Calculated properties

Within r2SCANh, rhombohedral K2Cd(TeO3)2 [R-3m] is found to have a heat of formation of -1.4 eV atom⁻¹.
orthorhombic LiSrGe2 [Pnma] was studied in r2SCAN+rVV10, where its heat of formation equals -0.6 eV atom⁻¹.
Within r2SCAN meta-GGA, tetragonal Li2Th3As2O4 [I4/mmm] is found to have a heat of formation of -2.9 eV atom⁻¹.
Within r2SCAN+rVV10, RbAsSe2 [P-1] is found to have a volumetric mass density of 4.17 g/cm3 and a cohesive energy (E_coh) of 3.02 eV atom⁻¹.
rhombohedral MgZr4C3 [R-3m] was studied in r2SCAN meta-GGA, where its heat of formation equals -0.8 eV atom⁻¹.
Within r2SCAN meta-GGA, cubic ordered Mg0.25Cd0.75Se [P-43m] is found to have a calculated Kane energy parameter of the lowest vertical band-to-band transition of 10.05 eV and a calculated blueshift of the optical absorption onset from the electronic band gap of 0.08 eV.
Within HSE06 hybrid DFT, LiAlS2 [I-42d] is found to have a magnetic moment of 0.0 μB per atom.
Bi2HgSe2Cl4 [C2/m] was studied in r2SCAN, of the electrons alone, at long wavelengths, where its optical refractive index equals 2.500 and its birefringence δ equals 0.454.
Within r2SCAN meta-GGA, rhombohedral Ag2GeWO6 [R3] is found to have an ε_elec from r2SCAN of 5.30.
tetragonal Na2CaHg [P4mm] was studied in r2SCAN+rVV10, from the optical spectrum, where its Drude plasma frequency equals 4.46 eV.
rhombohedral SrScN2 [R-3m] was studied in r2SCAN meta-GGA, where its magnetic moment equals 0.2 μB per atom.
Within HSE06 hybrid DFT, Pb3Te2I2 [C2/m] is found to have a calculated bandgap of 1.6 eV.